crystal, space group, method, remark, ΔE_f [eV atom⁻¹]
CaRuSi2, P4/mmm, PET-OMAD-S (machine-learned potential), -, -0.47
KSc2NbO6, C2/m, PBEsol, -, -2.98
Pb7Si3C4, R3m, LDA, doubtful: it includes the strain energy of another functional's geometry, 0.84
SrYSi, P4/nmm, MACE-MPA-0 (machine-learned potential), -, -0.43
Hf2S, P-3m1, optB88-vdW, -, -1.12
Ti2Nb2SeS, Imma, rVV10, -, -0.83
NbWSe2Te2, P3m1, r2SCAN, doubtful: it includes the strain energy of another functional's geometry, -0.52
La2GaSi3, Pmm2, mBEEF, -, -0.65
V4Mo3, R-3m, HSE06, doubtful: it includes the strain energy of another functional's geometry, -0.13
CaMgS2, P4/mmm, LDA, doubtful: it includes the strain energy of another functional's geometry, -1.90
Sr4Ir4AlCdSi2, I4mm, r2SCAN, -, -0.62
LaAgCuGa3, P-6m2, SCAN+rVV10, doubtful: it includes the strain energy of another functional's geometry, -0.46